{"compound": "zinc-blende GaP", "space_group": "F-43m", "system": "Cl on P's site, in its lowest form at each charge", "method": "hybrid DFT (HSE06)", "remark": "not checked against measurements", "change in formation energy at a hydrostatic volume change of -1.5% (charge 0) [meV]": 37, "change in formation energy at a hydrostatic volume change of +1.5% (charge 0) [meV]": -44, "change in formation energy at -2% biaxial strain in the (001) plane in the most favourable orientation (charge 0) [meV]": -270, "change in formation energy at +2% biaxial strain in the (001) plane in the most favourable orientation (charge 0) [meV]": -214, "change in formation energy at -1% strain under uniaxial stress along [110] in the most favourable orientation (charge 0) [meV]": -129, "change in formation energy at +1% strain under uniaxial stress along [110] in the most favourable orientation (charge 0) [meV]": -56}
{"compound": "isolated H⁰–Xe⁰ atom pair", "system": "lowest electronic state found, positive when Xe carries the partial positive charge", "method": "scalar-relativistic r2SCAN", "dipole moment (0.6 Å apart) [D]": 2.62, "dipole moment (0.7 Å apart) [D]": 3.17, "dipole moment (0.8 Å apart) [D]": 3.27, "dipole moment (0.9 Å apart) [D]": 3.13, "dipole moment (1 Å apart) [D]": 2.79, "dipole moment (1.1 Å apart) [D]": -0.84}
{"compound": "chlorine-passivated silicon (001) surface with 2×1 periodicity", "system": "reaction GeH4(g) + Cl* → H* + GeH3Cl(g) (exchange with a surface group; the two bonds swap partners) at a surface Si atom, periodic surface cell, 2.36 nm²", "method": "transition-state theory on rev-vdW-DF2//r2SCAN+rVV10", "remark": "not checked against measurements", "log10 of the rate of crossing the barrier in s⁻¹ (from the gas at 1 Torr, per free site, 400 °C)": -7.9, "log10 of the rate of crossing the barrier in s⁻¹ (from the gas at 1 Torr, per free site, 600 °C)": -5.3, "log10 of the rate of crossing the barrier in s⁻¹ (from the gas at 1 Torr, per free site, 800 °C)": -3.6, "log10 of the rate of crossing the barrier in s⁻¹ (from the gas at 1 Torr, per free site, 1000 °C)": -2.5}
{"compound": "ferroelectric lithium metatantalate", "space_group": "R3c", "system": "As in an interstitial position (Asᵢ)", "method": "G0W0 from r2SCAN + r2SCAN relaxation energies", "remark": "a lower state may be missing; an unsure finite-size correction; the host's gap is unsure; the guest may have taken a host atom's site; not converged with the cell's size; not checked against measurements", "transition level above valence band (+5/+3) [eV]": 2.80}
{"compound": "the reaction SiI2CH2CHCH2* → CH2CHCH2* + SiI2* on Co/Si-terminated CoSi(100)", "method": "r2SCAN+rVV10//rev-vdW-DF2", "remark": "not checked against measurements; a pose with a barely broken bond is lower; the slab's lower magnetic state isn't used", "reaction energy (each species adsorbed separately) [eV]": -0.40}
{"compound": "the aqueous equilibrium [VF(H2O)5]²⁺ + F⁻ ⇌ [VF2(H2O)4]⁺ + H2O", "method": "r2SCAN-D4/SMD//B3LYP-D4 with no outer waters", "remark": "the same calculation in ωB97M-V/SMD missed its lab check; the method's mean absolute error on like measurements is 8.8 log units", "log10 of the binding constant at 25 °C": 23.3}
{"compound": "vacuum-separated Hf₀.₅Zr₀.₅O₂ (010) slab containing 6 cation planes and constructed from the non-centrosymmetric orthorhombic structure (space group Pca2_1)", "system": "polar along c, Hf and Zr ordered in alternate layers, after adsorption of 2 HCl on each face of the 27 Å² cell", "method": "r2SCAN+rVV10", "remark": "not checked against measurements", "mean bond length of Cl bound to 1 cation (at the surface) [Å]": 2.40, "mean Bader charge of Cl bound to 1 cation (at the surface) [e]": -0.63, "mean bond length of O bound to 4 cations (at the surface) [Å]": 2.18, "mean Bader charge of O bound to 4 cations (at the surface) [e]": -1.34, "mean bond length of OH bound to 2 cations (at the surface) [Å]": 2.16, "mean Bader charge of OH bound to 2 cations (at the surface) [e]": -0.67}
{"compound": "bare W(110)", "system": "reaction [C4H10O3P]* + MoCl5 → Cl* + [C4H10O3P]MoCl4* at a full inhibitor layer of butylphosphonic acid (bound by BuPO3H2 → PC4H10O3* + ½ H2; 5.4 per nm²), less one molecule per cell,, 1.48 nm² cell", "method": "rev-vdW-DF2//r2SCAN+rVV10", "remark": "not checked against measurements; the reference layer relaxed to a lower form; the top may be a constrained point on the way into the layer", "transition-state energy (relative to the separated reactants) [eV]": -1.57}
{"compound": "aluminium nitride", "system": "Mg in an interstitial position (Mgᵢ)", "method": "DD-RSH-CAM", "remark": "this charge state isn't settled", "distance from the Mg atom to its nearest neighbour, N (charge +2) [Å]": 2.00, "distance from the Mg atom to its nearest neighbour, N (charge 0) [Å]": 1.99}
{"compound": "polar orthorhombic (Pca21) HfO2 with Sr on 3.12% of the cation sites and compensating vacancies on 1.56% of the O sites", "system": "(111) film at 0% biaxial strain, one quasi-random Hf31SrO63 cell, single domain, axis 1 the long one and 3 along the polarization as counted from fluorite", "method": "r2SCAN+rVV10", "remark": "not checked against measurements", "elastic constant C44 [GPa]": 95, "elastic constant C55 [GPa]": 91, "elastic constant C66 [GPa]": 127}
{"compound": "gaseous GaMe(tBu)⁺", "system": "singlet, cation of: (tert-butyl)(methyl)gallium", "method": "ωB97X-D3(BJ)", "shortest Ga-C distance (center to ligand) [Å]": 1.916, "longest Ga-C distance (center to ligand) [Å]": 1.955, "C-Ga-C angle [degrees]": 180}
{"compound": "decomposition of chemisorbed or physisorbed C₂H₅ to surface-bound CH₃CH and H on Si/Ti-terminated Ti₅Si₃(0001)", "method": "r2SCAN+rVV10//rev-vdW-DF2", "remark": "not checked against measurements; run without spin, with rev-vdW-DF2's change with spin added; the program warned about an electronic state", "reaction energy (each species adsorbed separately) [eV]": -0.76}
{"compound": "aluminium", "space_group": "Fm-3m", "system": "Cd substituting for Al at an intrinsic stacking fault (ISF) on (111)", "method": "r2SCAN (VASP)", "Bader charge of Cd (on the site nearest the fault plane) [e]": -0.7, "shortest Cd-Al distance (on the site nearest the fault plane) [Å]": 2.868, "displacement of Cd off its site (on the site nearest the fault plane) [Å]": 0.02, "Bader charge of Cd (far from the fault) [e]": -0.8, "shortest Cd-Al distance (far from the fault) [Å]": 2.864, "displacement of Cd off its site (far from the fault) [Å]": 0.00}
{"compound": "a shorted capacitor of wurtzite Al0.67Sc0.33N (0001) between Rh-ended RhAl(001) electrodes", "system": "8 cation planes thick, ordered alloy with zigzag chains of the rarer cation, CsCl-type RhAl strained to fit the film, abrupt single-domain model, at the interface that the polarization points away from", "method": "r2SCAN+rVV10", "remark": "not checked against measurements; the electrode is strained by up to 5.3%", "areal density of contacts from the film's Al to the electrode's Rh [per nm²]": 13.3, "shortest length of contacts from the film's Al to the electrode's Rh [Å]": 2.71, "mean length of contacts from the film's Al to the electrode's Rh [Å]": 2.96}
{"compound": "electron-impact fragmentation of MoCl₅(NCO) gas into the cation MoCl₄(NCO)⁺ and the atomic anion Cl⁻", "method": "PBE0-D3(BJ)//ωB97X-D3(BJ)", "remark": "not checked against measurements", "thermochemical threshold energy at 0 K [eV]": 6.74}
{"compound": "fluorine-on-oxygen substitutional defect in amorphous indium-gallium-zinc oxide (In:Ga:Zn molar ratio of 3:2:1)", "system": "charge -1, as a fluoride ion, with two electrons trapped near it, with F bonded to Zn at 2.10 Å, In at 2.24 Å", "method": "DFT (r2SCAN)", "remark": "a learned potential made the glass; in a larger cell the conduction band may take its electrons", "highest harmonic wavenumber of the defect's atoms, with the host held [cm-1]": 351, "Bader charge of that F [e]": -0.81}
{"compound": "gallium(III) arsenide", "space_group": "F-43m", "system": "substitutional Ge on the Ga sublattice at an anti-phase boundary on (110), laterally shifted from the ideal geometry, q = +1, referenced to the corresponding bulk site", "method": "PBEsol on rescaled r2SCAN geometries (VASP)", "remark": "not checked against measurements", "site energy (0.9 Å from the fault's middle, beside 1 Ga and 3 As) [eV]": -0.318, "site energy (3.0 Å from the fault's middle, beside 4 As) [eV]": 0.035}
{"compound": "AlH(CH₃)F(ads) → AlHF(ads) + CH₃(ads) on γ-TiAl(110) with Al termination", "method": "rev-vdW-DF2", "remark": "this method missed its lab check", "activation barrier from the adsorbed reactant [eV]": 0.82, "energy of the transition state relative to the gas-phase reactant [eV]": -1.04}
{"compound": "gas-phase dissociative electron attachment e⁻ + ScCl2(OMe) → ScCl(OMe) + Cl⁻", "method": "B2GP-PLYP-D3(BJ)//ωB97X-D3(BJ)", "remark": "not checked against measurements", "thermochemical threshold energy at 0 K [eV]": 1.75}
{"compound": "electron ionization of gaseous C₂F₅ with neutral loss of CF₃ to leave CF₂⁺ and 2 free electrons", "system": "parent molecule: pentafluoroethyl radical", "method": "CCSD(T)//ωB97X-D3(BJ)", "remark": "not checked against measurements", "thermochemical threshold energy at 0 K [eV]": 13.78}
{"compound": "a-Al₂O₃ surface, no adsorbates", "system": "reaction AlCl3* + PMe3(g) → AlCl3(PMe3)* at a top Al atom (originally bonded to 3 O), 1.11 nm^2 surface supercell", "method": "RPBE//r2SCAN+rVV10", "remark": "not checked against measurements; a state may be metastable; one patch of a glass that a learned potential made", "reaction energy of the ligand's uptake [eV]": -0.44}
{"compound": "gaseous Fe(CO)(NO)2", "system": "name: carbonyldinitrosyliron", "method": "ωB97M-V//ωB97X-D3(BJ)", "remark": "spin-contaminated", "Fe 3d share of the extra electron's orbital in the relaxed anion [%]": 84, "Fe 4s share of the extra electron's orbital in the relaxed anion [%]": 14, "root-mean-square radius of the extra electron's orbital in the relaxed anion [Å]": 1.1}
{"compound": "beta-trisilicon tetranitride", "system": "Ge-on-N substitution (Ge_N), charge 0, spin 1/2, on the N site with 3 Si at a mean 1.73 Å, about C3h symmetry, nucleus: Si with 4 N at 1.74 to 1.76 Å, 3.37 Å from the atom with the most spin, mean of 6 alike", "method": "r2SCAN on HSE06 geometries", "remark": "this charge is never the stable one; the isotropic part lacks core polarization", "isotropic ²⁹Si hyperfine coupling a [MHz]": 2.05, "axial ²⁹Si hyperfine coupling b (A∥ = a + 2b) [MHz]": -0.30}
{"compound": "gas-phase dissociative ionization e⁻ + Zr(MeCp)Me(OMe) → ZrMe(OMe) + MeCp⁺ + 2 e⁻", "method": "B2GP-PLYP-D3(BJ)//ωB97X-D3(BJ)", "remark": "not checked against measurements; a ground state's spin is unsure", "thermochemical threshold energy at 0 K [eV]": 12.70}